DFT results

Q: What does DFT-PBEsol give for YHfPt2 (P4/mmm) (remark: doubtful)?
A: The density of states within about 0.2 eV of the Fermi level is 0.773 states/eV per atom.